{"formula": "Pd₃Cu₃In₂", "sg": "Pmmm, No. 47", "xc": "HSE06", "density of states within about 0.4 eV of the Fermi level [states/eV per atom]": 0.258}
{"formula": "NaLiO₂", "sg": "Cm, No. 8", "xc": "PBEsol+D3", "calculated band gap [eV]": 1.5}
{"formula": "NpO2F2", "sg": "R-3m", "xc": "HSE06+D3(BJ)", "calculated band gap [eV]": 3.6}
{"formula": "Ca2HfZr3Ir4", "sg": "C222", "xc": "SevenNet-0 (machine-learned potential)", "volume [Å³ per atom]": 23}
{"formula": "MnRh₂Al₃", "sg": "P4/mmm, No. 123", "case": "(101) surface plane, slab thickness = 11.2 Å", "xc": "HSE06", "remark": "doubtful", "work function [eV]": 3.9}
{"formula": "Sc3NiZn2", "sg": "C2/m", "case": "Fe substituting for Ni, 1 in 4", "xc": "r2SCAN", "lattice constant a [Å]": 4.642, "lattice constant b [Å]": 13.77, "lattice constant c [Å]": 3.267, "mean distance from the doped site to its 8 nearest neighbours [Å]": 2.743, "change in volume per atom [%]": -0.296}
{"formula": "wurtsalt ZnZrN₂", "case": "point defect Ge_N (6-fold site), 1 out of 18", "xc": "evGW@r²SCAN", "remark": "doubtful", "calculated widest gap near the Fermi level [eV]": 0.977}
{"formula": "SrAgTeF", "sg": "P4/nmm, No. 129", "case": "(100) surface plane, slab thickness = 10.7 Å", "xc": "HSE06", "electron affinity [eV]": 2.3}
{"formula": "SrPb₂Se₃", "sg": "C2/m, No. 12", "xc": "LDA", "calculated band gap [eV]": 0.9}
{"formula": "Ca₂AgAl₇", "sg": "P4mm, No. 99", "case": "point defect V_Al (q = 0) (site 3 of 5), 40-atom supercell", "xc": "r²SCAN+SOC", "density of states within about 0.4 eV of the Fermi level [states/eV per atom]": 0.273}
{"formula": "Ag₂CuIn₄", "sg": "C2/m, No. 12", "case": "(100) surface plane, slab thickness = 11.9 Å", "xc": "PBEsol", "surface energy [J/m²]": 0.9}
{"formula": "WTi2VC4", "sg": "P-1", "case": "Mo substituting for W, 1 in 4", "xc": "PBEsol", "substitution energy [eV]": 0.0}